Q: What does r²SCAN give for the lithium tantalum oxide LiTa₂O₅ in Cmcm, No. 63 (remark: doubtful: it includes the strain energy of another functional's geometry)?
A: The energy of formation is -2.66 eV per atom.

Q: What does LDA give for Cd4SeTe3 in R-3m?
A: The energy of formation is -0.29 eV per atom.